r2SCAN + T-matrix and Boltzmann transport run on wurtzite AlN, point defect Pt_Al, q = +1, S = 2/2, without phonon–carrier scattering, n_def = 1×10²⁰ cm⁻³ (remark: this method missed its lab check on dopants that give free carriers; leaves out scattering by the defect's spin or reorientation) finished: mode-averaged phonon scattering rate at 2 THz due solely to defect-induced mass disorder = 8.6 ns⁻¹, mode-averaged phonon scattering rate at 3 THz due solely to defect-induced mass disorder = 170 ns⁻¹, mode-averaged phonon scattering rate at 4 THz due solely to defect-induced mass disorder = 520 ns⁻¹, mode-averaged phonon scattering rate at 6 THz due solely to defect-induced mass disorder = 85 ns⁻¹, mode-averaged phonon scattering rate at 8 THz due solely to defect-induced mass disorder = 56 ns⁻¹, mode-averaged phonon scattering rate at 12 THz due solely to defect-induced mass disorder = 76 ns⁻¹
r2SCAN + T-matrix and Boltzmann transport run on GaInZnO4 (space group R3m), point defect Mn_Ga, ordered host lattice, charge-neutral defect with 4 unpaired electron spins, N_defect = 1 x 10^20 cm^-3 (remark: this method missed its lab check; leaves out scattering by the defect's spin or reorientation; the real, disordered material conducts heat much less well) finished: mode-averaged phonon scattering rate at 0.5 THz due solely to defect-induced mass disorder = 0.00026 ns⁻¹, mode-averaged phonon scattering rate at 1 THz due solely to defect-induced mass disorder = 0.0042 ns⁻¹, mode-averaged phonon scattering rate at 1.5 THz due solely to defect-induced mass disorder = 0.024 ns⁻¹, mode-averaged phonon scattering rate at 2 THz due solely to defect-induced mass disorder = 0.062 ns⁻¹, mode-averaged phonon scattering rate at 3 THz due solely to defect-induced mass disorder = 0.12 ns⁻¹, mode-averaged phonon scattering rate at 4 THz due solely to defect-induced mass disorder = 0.57 ns⁻¹